Simulation summary

Compound, Symmetry, Method, Remark, Result
ScBiV₂O₈, #119, SG4, -, hole effective mass (harmonic mean over directions) 1.085 m₀
In2SbAsS6, Pmn21, TASK, -, hole effective mass (harmonic mean over directions) 1.009 m₀
SrV2PdSe8, P-3, r2SCAN+D3(BJ), -, hole effective mass (harmonic mean over directions) 0.862 m₀
ZrOHI, R-3m, r2SCAN+rVV10, -, hole effective mass (harmonic mean over directions) 0.536 m₀
Li4Zn4AsP3, Cm, r2SCAN, -, hole effective mass (harmonic mean over directions) 0.245 m₀; maximum phonon frequency at Γ (simulation cell) 354.4 cm^-1; mixing enthalpy with respect to P63mc LiZnAs and P63mc LiZnP 3.130 meV/atom
Zn₂Al₂Se₅, #164, r2SCAN+D3(BJ), -, hole effective mass (harmonic mean over directions) 0.587 m₀
Ca₂Y₂AgAuTe₆, #38, BEEF-vdW, -, hole effective mass (harmonic mean over directions) 0.380 m₀; mixing enthalpy with respect to Cmcm CaYAgTe₃ and Cmcm CaYAuTe₃ -0.345 meV/atom
K2NaLiZn2Se4, C222, r2SCAN, doubtful, hole effective mass (harmonic mean over directions) 0.935 m₀
WMo2S2Se4, Cm, GFN1-xTB (tight binding), -, hole effective mass (harmonic mean over directions) 1.035 m₀; GH 31.57 GPa; Hill Young's modulus EH 78.82 GPa; Poisson's ratio (Voigt–Reuss–Hill average) 0.248
Be₂HgZnS₄, #8, r2SCAN, -, hole effective mass (harmonic mean over directions) 0.540 m₀
Zn₃AsCl₃, #6, LDA, -, hole effective mass (harmonic mean over directions) 0.278 m₀
Pb₃Ga₃Ge₂SbO₁₄, #150, r2SCAN, -, hole effective mass (harmonic mean over directions) 1.683 m₀
GaBr₂I, #2, rVV10, -, hole effective mass (harmonic mean over directions) 0.779 m₀; GH 5.84 GPa; Hill Young's modulus EH 15.11 GPa; Poisson's ratio (Voigt–Reuss–Hill average) 0.293
Mg₂SrWO₆, #12, PBEsol, -, hole effective mass (harmonic mean over directions) 1.694 m₀; GH 54.11 GPa; Hill Young's modulus EH 142.0 GPa; Poisson's ratio (Voigt–Reuss–Hill average) 0.312; longitudinal wave speed cL in a polycrystal 6.167 km s⁻¹
GeBi₂STe₃, #160, rev-vdW-DF2, -, hole effective mass (harmonic mean over directions) 0.144 m₀
Mg₂GeS₄, #121, r2SCAN+rVV10, -, hole effective mass (harmonic mean over directions) 1.569 m₀
Sr₂Ca₄TeSeS₄, #5, mTASK, -, hole effective mass (harmonic mean over directions) 0.601 m₀
Cs₂Ca₂AsP, #99, PBEsol, doubtful: two programs disagree under PBEsol, hole effective mass (harmonic mean over directions) 0.981 m₀
TlAg2InCl6, R-3, EV93, doubtful, hole effective mass (harmonic mean over directions) 2.787 m₀
ScSb₃SeTe₅, #160, PBEsol, -, hole effective mass (harmonic mean over directions) 0.225 m₀
K2PbCl6, P-3m1, r2SCAN, doubtful, hole effective mass (harmonic mean over directions) 1.631 m₀
MgAu2S4, I41/a, PBEsol, doubtful: two programs disagree under PBEsol, hole effective mass (harmonic mean over directions) 0.995 m₀
Fr₂PI₃Br₂, #8, r2SCAN, doubtful, hole effective mass (harmonic mean over directions) 1.790 m₀
RbKPb₂S₃, #8, WC, -, hole effective mass (harmonic mean over directions) 0.494 m₀
ScGa₂AlN₄, #65, PBEsol, doubtful, hole effective mass (harmonic mean over directions) 0.426 m₀
MgCuP, #216, PBEsol, -, hole effective mass (harmonic mean over directions) 0.219 m₀; GH 41.01 GPa; Hill Young's modulus EH 106.4 GPa; elastic stiffness constant C11 142.0 GPa; elastic stiffness constant C12 60.27 GPa
Ga5NP3As, Imm2, r2SCAN, -, hole effective mass (harmonic mean over directions) 0.204 m₀
ordered ZnSe₀.₈Te₀.₂, #160, r2SCAN, -, hole effective mass (harmonic mean over directions) 0.313 m₀
beta-BaHfP₂O₈, -, LDA+U, doubtful, hole effective mass (harmonic mean over directions) 1.924 m₀
In₂Ga₂AlN₅, #160, r2SCAN, -, hole effective mass (harmonic mean over directions) 0.384 m₀
NaAgYInI₆, #146, r2SCAN, -, hole effective mass (harmonic mean over directions) 1.753 m₀; maximum phonon frequency at Γ (simulation cell) 157.8 cm^-1; mixing enthalpy with respect to R3 Na₂YInI₆ and R3 Ag₂YInI₆ 1.342 meV/atom
ScGaAl₃N₅, #44, PBEsol, doubtful, hole effective mass (harmonic mean over directions) 0.995 m₀